DFT results

GGA-PBEsol gives polar orthorhombic (Pca21) Hf0.5Zr0.5O2 with In on 3.12% of the cation sites and Ta on 3.12% of the cation sites (stress-free, one quasi-random Hf15Zr15InTaO64 cell, uniform polarization reversal through the tetragonal structure) (remark: not checked against measurements) a ferroelectric switching barrier of 58.4 meV per formula unit, an energy of the switched state relative to the initial state, with the dopant sites unchanged of -0.3 meV per formula unit and a half the switched polarization along c of 54.2 μC/cm². r²SCAN gives carbon hopping between interstitial positions in Cu-Al compound CuAl2 (I4/mcm) (C at the maximum of the energy profile for [001] diffusion, with 5 Al and 2 Cu as neighbors) a d_min(C-Al) of 1.95 Å, a d_min(C-Cu) of 2.27 Å, a C offset from the nearest ideal Al position of 1.59 Å and a C jump distance of 1.72 Å. LAK on r2SCAN geometries gives an O atom (bonded to 1 In, 1 Ga and 2 Zn; 3.28 Å from the defect) at an O vacancy (charge 0; the missing O was bonded to 1 Ga and 2 Zn; nearest metals Ga at 1.4 Å, Zn at 1.6 Å, Zn at 2.4 Å, Zn at 3.2 Å and In at 3.5 Å) in low-density amorphous InGaZnO4 (5.24 g/cm³) (remark: such values missed their lab check; a learned potential made the glass) an oxygen-17 quadrupolar coupling C_Q of -2.60 MHz. ωB97M-V//r2SCAN+rVV10 predicts that SiH3(NMe2) adsorbed on bare rutile TiO2(110) (not dissociated, surface concentration 0.87E14 cm-2) (remark: not checked against measurements; depends on the slab's thickness; at best metastable, as a reacted form is lower in r2SCAN+rVV10) has an electronic adsorption energy ΔE_ads, exothermic negative of -1.31 eV. r2SCAN+rVV10 gives a single Ru adatom on diamond(111), with one H on each top C atom (remark: this method missed its lab check on metal adatoms; it has partly or wholly broken a bond of the surface) an adatom adsorption energy, E_ads = E(slab+atom) − E(slab) − E(atom) of -1.061 eV. LDA predicts that a parallel bilayer of PtS2 on HfS2 in AbC CaB stacking (sites lettered from the bottom, anions in capitals, strained to a common lattice) (remark: not checked against measurements) has a stacking energy relative to AbC AbC of 95.76 meV per unit cell, a spacing of the atomic planes bounding the van der Waals gap of 3.466 Å and a ΔV (top vacuum − bottom vacuum) of 130.1 mV. r2SCAN+rVV10 gives the band of the bend of OH bonded to two Hf (the 2nd highest in wavenumber of 3 such; 4 modes per cell) at the reacting site before the step O-H* + HfCl4 → O-HfCl3* + HCl on hydroxylated m-HfO2(001) with 7.6 bridging OH/nm² (1.1 nm² supercell) (remark: such values missed their lab check in r2SCAN+rVV10) a harmonic wavenumber of the lowest mode in the band of 720 cm⁻¹ and a harmonic wavenumber of the highest mode in the band of 732 cm⁻¹. optB86b-vdW on r2SCAN geometries gives aluminum incorporated on the titanium sublattice (Al_Ti) in titanium silicide (TiSi2) (Fddd) (remark: not checked against measurements) a heat of solution of aluminum (references: bulk Al and bulk Ti) of 3.01 eV. r2SCAN+rVV10 on rev-vdW-DF2 geometries gives an ordered monolayer of the sulfonic acid C4H10O3S (R-SO3H → RSO3* + H*, R = butyl, H* on a surface anion) on bare (0001) surface of α-Al2O3 (1-molecule cell, 2.56 molecules/nm²) (remark: not checked against measurements) an energy of reaction per attached molecule starting from the unfunctionalised substrate and the gas (negative if downhill) of -3.39 eV. r2SCAN+rVV10 gives the 180° wall between polar domains on the (31-40) plane of wurtzite SiC (IDB*-type boundary kinked every 3½ cells, advancing by displacement of its kinks, biaxially strained by +4% in the plane normal to the polar axis) a mean bond distance around Si atoms in the domain interior of 1.931 Å, a mean bond length of Si at the wall of 1.925 Å and a ⟨d(Si)⟩, saddle point of wall motion of 1.930 Å. r2SCAN+rVV10 with HSE06 band edges predicts that chlorine incorporated on the phosphorus sublattice (Cl_P) in In4AsP3 (P-43m) (ordered alloy, under the most favorable growth conditions for the defect, Δμ_Cl = -2.02 eV and Δμ_P = -0.7 eV relative to the elemental phases) (remark: not checked against measurements) has a formation energy (charge +2, Fermi level at VBM) of -0.37 eV, a formation energy (charge 0, Fermi level at VBM) of 1.58 eV and an E_form (EF at midgap) of 0.77 eV. ωB97M-V/SMD//B3LYP-D4 predicts that the aqueous cleavage of the Si-H bond of Si(OH)2F-H by OH⁻ (3 further explicit waters, etchant at 1 mol/L, associative path) (remark: this method missed its lab check) has an activation free energy at 25 °C (largest rise from the reactants or any earlier minimum) of 46.6 kJ/mol, a base-10 logarithm of the per-bond Eyring rate in s⁻¹ at 25 °C and an etchant concentration of 1 mol L⁻¹ of 4.6 and a per-bond log_10(k_TST/L mol⁻¹ s⁻¹) at 25 °C in the dilute limit of 8.3. ωB97M-V/SMD//B3LYP-D4 predicts that the aqueous cleavage of the Si-Si bond of Si(OH)3-SiH3 (a cluster model of silicon) by NH3 (3 further explicit waters, etchant at 1 mol/L, associative path) (remark: this method missed its lab check) has an activation free energy at 25 °C (largest rise from the reactants or any earlier minimum) of 95.0 kJ/mol, a base-10 logarithm of the per-bond Eyring rate in s⁻¹ at 25 °C and an etchant concentration of 1 mol L⁻¹ of -3.8 and a per-bond log_10(k_TST/L mol⁻¹ s⁻¹) at 25 °C in the dilute limit of -3.8. r2SCAN+rVV10 gives the F-terminated α-cristobalite SiO2(101) surface (4.9 F/nm²) after replacement of 2.5 O atoms per nm² with 2 F each (surface unit cell of 1.63 nm²) (remark: from a provisional projection) a back-bond strength as mean ICOHP before modification, Si–O bonds that stay intact at surface Si bonding to 1 added F of -9.09 eV and an average Si-O back-bond ICOHP after surface modification (unbroken bonds, surface Si with 1 added F) of -9.26 eV. r2SCAN-D4/SMD//B3LYP-D4 predicts that the aqueous cleavage of the Si-O bond of Si(CH(CH3)2)(OH)2-OSiH3 (a cluster model of a low-k film or a silane's monolayer) by HF (3 further explicit waters, etchant at 1 mol/L, associative path) (remark: this method missed its lab check) has a ΔG of the reactant complex vs. separated reactants (25 °C) of 11.6 kJ/mol, a G_rel of the Si–F bond-forming, H-transfer transition state TS1 (25 °C, zero at separated reactants) of 60.7 kJ/mol, a relative Gibbs energy of intermediate 1 (adduct, 25 °C, separated reactants = 0) of 57.3 kJ/mol, a relative free energy at 25 °C of the adduct formed as the second intermediate, with the sum of the isolated reactants set to zero of 48.2 kJ/mol, a Gibbs free energy of TS3 (Si-O bond cleavage) relative to the separated reactants at 25 °C of 50.7 kJ/mol and a G_rel of the product complex (25 °C, reference: infinitely separated reactants) of 8.2 kJ/mol. rev-vdW-DF2//r2SCAN+rVV10 predicts that the etch step *Ga + *NH2 + HF(g) → *Ga-F + NH3(g) (HF turning NH2 into NH3; once the site has reacted with 1 HF) on GaN(10-10), with one OH on each top Ga and one H on each top N (0.99 nm² cell) (remark: not checked against measurements; a higher saddle may lie on the way; the saddle covers only a later part of the step; the saddle covers only part of the step) has a reverse barrier height measured from the adsorbed product state of 0.97 eV.